First-principles data

Compound; Symmetry; Case; Theory; Remark; Result
bare Ag(111) surface; -; ordered monolayer of the carboxylic acid C13H23F3O2 (R-COOH → RCOO* + ½ H2, R = 12,12,12-trifluorododecyl); BEEF-vdW on rev-vdW-DF2 geometries; "not checked against measurements; a small difference, which magnifies errors"; "incremental reaction energy per added molecule (3.47 → 3.97 nm⁻², negative if exothermic) -0.9 eV; incremental reaction energy per added molecule (3.97 → 4.63 nm⁻², negative if exothermic) 0.2 eV"
aqueous conversion of [Ce(C2H7O7P2)(H2O)7]³⁺ (tricapped trigonal prismatic, singlet, ligand bound by 2 phosphoryl O, protonated at alcohol O and phosphoryl O ×3) to [Ce(C2H7O7P2)(H2O)8]³⁺ (capped square antiprismatic, singlet, ligand bound by 1 phosphoryl O, protonated at alcohol O and phosphoryl O ×3); -; "balanced by liquid water; ligand, in any protonation state: 1-hydroxyethane-1,1-diphosphonate"; PBE0-D3(BJ)/SMD//B3LYP-D4 with no outer waters; not checked against measurements; ΔG° at 25 °C 22.3 kJ mol⁻¹
substitutional P on the Ta site in amorphous Ir45Ta55; -; average over sites; PBEsol on r²SCAN geometries; "not checked against measurements; a learned potential made the glass; some hops end in hardly any well; only 2 sites gave a value; sites were chosen for an easy hop of the host's atom"; Em (hop into adjacent Ta vacancy) 0.64 eV
amorphous indium gallium zinc oxide with an atomic ratio of In:Ga:Zn = 2:1:1; -; "In atom (with a share of the trapped electrons; neighbours O at 2.11, 2.12, 2.13 and 2.18 Å; nearest metal Zn at 2.83 Å; 2.09 Å from the defect) at an O vacancy (charge 0; the missing O was bonded to 3 In and 1 Zn; nearest metals Zn at 1.5 Å, In at 2.1 Å, In at 2.1 Å, In at 2.6 Å and In at 3.5 Å)"; HSE06 ΔSCF on r²SCAN geometries; "not checked against measurements; a learned potential made the glass; it may ionize in a larger cell"; In 3d chemical shift in binding energy, referenced to the average of all In sites in the defect-free film -0.78 eV
orthorhombic Hf0.5Zr0.5O2 sandwiched between W(001) electrodes; -; "O atom (bonded to 2 W at 2.05 to 2.18 Å and 2 Hf at 2.14 to 2.21 Å; 3.9 Å from the defect's centre; 1.6 Å into the orthorhombic Hf0.5Zr0.5O2 from the electrode's outer plane that the polarization points towards) at F on O's site (2.1 Å into the orthorhombic Hf0.5Zr0.5O2 from the electrode's outer plane that the polarization points towards) in a stack"; PBEsol ΔSCF on r²SCAN geometries; "atoms' shifts narrowly missed their lab check; one small model of the interface"; "O 1s core-level shift relative to the same atom in the defect-free structure 0.08 eV; initial-state contribution to the O 1s core-level shift relative to the same atom without the defect 0.05 eV; O 1s chemical shift due to final-state effects, relative to the same atom in the defect-free system 0.03 eV"
IrSi (iridium monosilicide); Pnma; interstitial I (I_i) diffusion, kick-out geometry at rest (I replaces Si, which is ejected), at the highest saddle point of 3D diffusion, nearest neighbours 4 Ir + 4 Si, Ir and Si host atoms relaxed off their sites; r2SCAN meta-GGA; rough, from a coarse k-mesh; relaxation volume 33.2 Å³
exchange reaction SiBr4(g) + GeH4(g) → SiHBr3(g) + GeH3Br(g); -; -; r²SCAN-D4//ωB97X-D3(BJ); not checked against measurements; enthalpy of the singlet transition state relative to the separated reactants at 298 K 178.5 kJ mol⁻¹
amorphous gallium zinc oxide (Ga:Zn = 1:1 in atomic ratio) with interstitial hydrogen; -; 162-atom cell, configuration 4, Fermi energy at the conduction band edge, ½H2 reference; HSE06 hybrid DFT; "a learned potential made the glass; not checked against measurements; includes a lasting rearrangement of the glass"; defect formation energy at the lowest-energy site (q = -1, OH beside two trapped electrons) 0.13 eV
amorphous In-Ga-O with In:Ga = 1:1; -; "Ga atom (bonded to 4 O; 2.57 Å from the defect) at interstitial H (charge -1; as H on metal; nearest metals Ga at 1.5 Å, Ga at 2.6 Å, Ga at 2.9 Å, In at 2.9 Å and Ga at 3.0 Å)"; HSE06 on r²SCAN geometries; "such values missed their lab check; a learned potential made the glass; usually not the lowest form at this charge; includes a lasting rearrangement of the glass"; nuclear quadrupole coupling constant C_Q of ⁷¹Ga 35.8 MHz
amorphous indium gallium zinc oxide with an atomic ratio of In:Ga:Zn = 3:1:1; -; "O atom (bonded to 2 In and 1 Ga; 3.43 Å from the defect) at interstitial H (charge -1; as H on metal; nearest metals In at 1.8 Å, In at 2.0 Å, Ga at 3.2 Å, Zn at 3.3 Å and Ga at 3.5 Å)"; r2SCAN meta-GGA; "not checked against measurements; a learned potential made the glass; usually not the lowest form at this charge; without the cell's charged background, about 0.2 eV higher per unit of positive charge; with the core hole its sign may differ"; "O 1s XPS binding energy shift (initial-state approximation) referenced to the mean of all O sites in the defect-free film -0.11 eV; change in the atom's initial-state O 1s binding energy on introducing the defect -0.01 eV"
AlN (aluminium nitride); -; O at an interstitial site, M_tot = 1 μ_B at q = +1, M_tot = 0 μ_B at q = 0; r2SCAN meta-GGA; "the same atoms are lower as another defect; from an extrapolated curve; such barriers missed their lab check, and real ones can be far lower"; ΔEb for h⁺ capture (Marcus), initial charge state 0 0.09 eV
GaF3(01-12) with one added GaF3 unit; -; ligand transfer F* + Hacac → acac* + HF, which hands acac to the added Ga atom (originally bonded to 6 F), 2.01 nm² surface cell; RPBE//r²SCAN+rVV10; "r2SCAN+rVV10 missed its lab check on barriers; a bond has opened before the start, over an unknown barrier; a higher saddle may lie on the way; the barrier may be largely the molecule's release from another site; the product has a lower form"; max_(i<j) (Ej − Ei) along the reaction path, including desorption 0.87 eV
hydroxylated monoclinic ZrO2(001) surface (7.5 bridging OH/nm²); -; "C atom (in C9H24N3Zr; bonded to 2 H, N and C; one of 3 alike) of the adsorbed product of the step O-H* + Zr(NEtMe)4 → O-Zr(NEtMe)3* + HNEtMe, coverage = 0.93/nm2"; HSE06 ΔSCF on r²SCAN+rVV10 geometries; "not checked against measurements; the product may have lower forms"; C 1s core-electron binding-energy shift referenced to the C with 2 H, N and C neighbours in gas-phase TEMAZr -0.32 eV
CH3CH(CH3)OH adsorbed on Rh(111) precovered with 1.9 (Cp) per nm²; -; 1.57 nm² cell; optB88-vdW//rev-vdW-DF2; "the same calculation in rev-vdW-DF2 missed its lab check on clean surfaces; the clean surface's cell may differ in width"; change in E_ads with respect to the pristine surface (positive = less strongly bound) 0.09 eV
Al3O3N with an amorphous structure; -; reaction Al-N + NH3 → Al-NH2 + H-N of one molecule with one Al-N bond, Al–N 1.91 Å, one bond taken as typical, target Al linked to 1 O and 3 N, outgoing N linked to 4 Al at 87°/113°/114° to the bond; rev-vdW-DF2 on r²SCAN+rVV10 geometries; "the same calculation in r2SCAN+rVV10 missed its lab check on reaction energies; a learned potential made the glass; other bonds change too; the search is unsure in glasses with a metal; the attacked bond doesn't fully break"; reaction energy ΔE referenced to the isolated molecule and the bare glass, negative if favorable 2.06 eV
the reaction CoH(PF3)4(g) + Si2H6(g) → CoSi2(s) + 4 PF3(g) + 7/2 H2(g); -; -; rev-vdW-DF2; this method missed its lab check, putting depositions too far uphill; "ΔE_elec of reaction 0.19 eV; ΔG_rxn (200 °C, each gas at 1 bar) -3.71 eV; ΔG_rxn (300 °C, each gas at 1 bar) -4.44 eV; ΔG_rxn (400 °C, each gas at 1 bar) -5.16 eV"